Computed values

In2O3 (indium oxide) (space group Pbcn), +3% biaxial strain in the (001) plane by PBEsol (remark: doubtful) => mean electronic relative permittivity 5.802, long-wavelength refractive index (mean over directions) 2.409; vs measured: unstrained In2O3 (Ia-3): electronic permittivity = 4.5; unstrained In2O3 (cubic, Tl2O3 type, Ia-3): refractive index = 2.08 (at 589.3 nm)
MgAl2Se4 (space group I-4) by r²SCAN+D3(BJ) (remark: without LO-TO splitting) => highest zone-center phonon 382 cm⁻¹
ordered KTa0.5Nb0.5O3 (space group Imm2) by HSE06 => theoretical band gap 3.42 eV; vs measured: KTa0.5Nb0.5O3 (alloy): band gap = 3.6 eV
Al4Y5La (space group P4/mmm) by PET-OMat-S (machine-learned potential) (remark: without LO-TO splitting) => highest zone-center phonon 228 cm⁻¹
wolframite-type zinc tungstate, +1% uniaxial strain along [010] by AM05 => energy relative to the unstrained cell 0.463 meV/atom, uniaxial stress, positive in tension 1.374 GPa
In4AuPd (space group P4/mmm) by PET-OMat-S (machine-learned potential) => elastic constant C44 28.30 GPa, Poisson's ratio (Hill average) 0.306, longitudinal speed of sound in a polycrystal 3.164 km/s, transverse speed of sound in a polycrystal 1.673 km/s, elastic Debye temperature 194.1 K
CdO (space group I4/m) by HSE06 => theoretical smallest direct gap 1.616 eV; vs measured: CdO (Fm-3m): smallest direct gap = 2.3 eV (approximate)
Zr2Co (space group I4/mcm) by HISS => lowest optical phonon at the zone centre (negative if imaginary) 94.09 cm⁻¹